{"compound": "zinc-blende ScN", "space_group": "F-43m", "method": "DFT-PBE", "density ρ [g/cm^3]": 3.339, "⟨dNN⟩ [angstrom]": 2.120, "a [angstrom]": 4.895, "avg. NN distance at the Sc site (4 neighbors) [angstrom]": 2.120, "lab value": "ScN (phase not stated): density 4.21 g/cm³ (theoretical density, cubic)"}
{"compound": "Hf3N4", "space_group": "I-43d", "system": "+0.8% (001) biaxial strain", "method": "DFT-PBEsol", "density ρ [g/cm^3]": 9.275, "⟨dNN⟩ [angstrom]": 2.039, "minimum first-shell distance around N [angstrom]": 2.039, "first-shell N bond distance (max.) [angstrom]": 2.048, "perpendicular strain ε⊥ along the (001) normal [%]": -1.444, "lab value": "unstrained Hf3N4 (cubic (c-Hf3N4), I-43d): density 13.06 g/cm³"}
{"compound": "WPt2", "space_group": "Immm", "method": "DFT-PBEsol", "density ρ [g/cm^3]": 21.23, "⟨dNN⟩ [angstrom]": 2.718, "a [angstrom]": 2.759, "b [angstrom]": 3.940, "lattice constant c [angstrom]": 8.261, "avg. NN distance at the W site (12 neighbors) [angstrom]": 2.762}
{"compound": "MgHg3Se4", "space_group": "Pm", "method": "DFT-PBEsol", "density ρ [g/cm^3]": 6.909, "⟨dNN⟩ [angstrom]": 2.620, "a [angstrom]": 7.036, "b [angstrom]": 4.326, "lattice constant c [angstrom]": 7.437, "interaxial angle β in the conventional cell [degrees]": 90.02}
{"compound": "simple cubic Sn", "method": "DFT-PBE", "density ρ [g/cm^3]": 6.690, "⟨dNN⟩ [angstrom]": 3.089, "a [angstrom]": 3.089, "avg. NN distance at the Sn site (3 neighbors) [angstrom]": 3.089, "lab value": "Sn (white tin, I41/amd): density 7.28 g/cm³ (293 K)"}
{"compound": "Pr2ZnTiO6", "space_group": "Fm-3m", "method": "DFT-PBEsol", "density ρ [g/cm^3]": 7.000, "⟨dNN⟩ [angstrom]": 2.076, "a [angstrom]": 7.752, "avg. NN distance at the Zn site (6 neighbors) [angstrom]": 1.976}
{"compound": "YAlO3", "space_group": "R-3c", "method": "DFT-PBEsol", "density ρ [g/cm^3]": 5.417, "⟨dNN⟩ [angstrom]": 1.956, "a [angstrom]": 5.257, "lattice constant c [angstrom]": 12.60, "avg. NN distance at the Y site (6 neighbors) [angstrom]": 2.425, "lab value": "YAlO3 (orthorhombic, Pnma): density 5.35 g/cm³ (single crystal, undoped)"}
{"compound": "KLiPdBr4", "space_group": "Pmmm", "method": "DFT-PBE", "density ρ [g/cm^3]": 3.602, "⟨dNN⟩ [angstrom]": 2.700, "a [angstrom]": 4.026, "b [angstrom]": 7.148, "lattice constant c [angstrom]": 7.562, "avg. NN distance at the Li site (8 neighbors) [angstrom]": 3.176}